Calculated properties

A Cu_i center in ZrPbO3 (Pbam) was studied in DFT-HSE06 (remark: this charge state isn't settled), where its nearest-neighbor Cu-O distance (charge state -3) equals 2.07 Å and its nearest-neighbor Cu-O distance (charge state -5) equals 2.10 Å.